{"formula": "VYN2", "sg": "P6_3/mmc", "xc": "PBEsol+DMFT", "maximum long-time d-shell magnetic moment in the paramagnetic phase [μB]": 0.097, "largest instantaneous d-shell moment m_inst [μB]": 1.715}
{"formula": "PdMnTe4", "sg": "P2/m", "xc": "PBEsol+DMFT", "maximum long-time d-shell magnetic moment in the paramagnetic phase [μB]": 2.911, "largest instantaneous d-shell moment m_inst [μB]": 3.186}
{"formula": "CrGeO4", "sg": "I4_1md", "xc": "PBEsol+DMFT", "maximum long-time d-shell magnetic moment in the paramagnetic phase [μB]": 1.998, "largest instantaneous d-shell moment m_inst [μB]": 2.364}
{"formula": "corundum-type V2O3", "xc": "PBEsol+DMFT", "maximum long-time d-shell magnetic moment in the paramagnetic phase [μB]": 1.610, "largest instantaneous d-shell moment m_inst [μB]": 2.056, "effective mass enhancement": 4.788}